Simulation summary

HSE gives Sc<sub>2</sub>InN<sub>3</sub> (space group Immm, No. 71) (biaxially strained by -1.6% in the (010) plane) a calculated direct gap E<sub>g</sub>,dir of 3.035 eV.
DD-PBE0 predicts that RbSc<sub>2</sub>Cl<sub>7</sub> (space group Cmmm, No. 65) has a calculated direct gap E<sub>g</sub>,dir of 5.013 eV.
r2SCAN+D3(BJ) gives ordered Sn<sub>0.5</sub>Ge<sub>0.5</sub>Se<sub>2</sub> (space group C2/m, No. 12) (biaxially strained by +0.75% in the (100) plane) a calculated direct gap E<sub>g</sub>,dir of 0.603 eV.
HSE gives Ga<sub>4</sub>AlP<sub>3</sub>As<sub>2</sub> (space group R3m, No. 160) (keeping the In<sub>4</sub>AlP<sub>3</sub>As<sub>2</sub> lattice) a calculated direct gap E<sub>g</sub>,dir of 0.673 eV.